First-principles data

transition-state theory on optB88-vdW//r2SCAN+rVV10 run on pristine TiN(100), RuO4 adsorbed on a full inhibitor layer of diethyl sulfide (bound by Et2S → C2H5S* + C2H5*; 2.2 per nm²), 1.78 nm² of surface per supercell (remark: not checked against measurements; its electronic state is in doubt; with estimated vibrations) finished: Arrhenius parameter E_a of molecular desorption at 250 °C = 4.91 eV, log10 of the molecular desorption rate constant in s⁻¹ at 150 °C = -40.7, log10 of the molecular desorption rate constant in s⁻¹ at 250 °C = -29.5, log10 of the molecular desorption rate constant in s⁻¹ at 350 °C = -21.9
rev-vdW-DF2//r2SCAN+rVV10 run on amorphous HfO2 with 6.7×10¹⁴ OH/cm², reaction OctPO3H2* → OctPO3H2 at a full inhibitor layer of octylphosphonic acid (bound by OctPO3H2 + OH* → PC8H17O3* + H* + H2O; 5.0 per nm²), 1.19 nm² of surface per supercell (remark: r2SCAN+rVV10 missed its lab check on layers' densities and losses; from a constrained structure, not a true saddle; one patch of a glass that a learned potential made) finished: activation barrier = 0.30 eV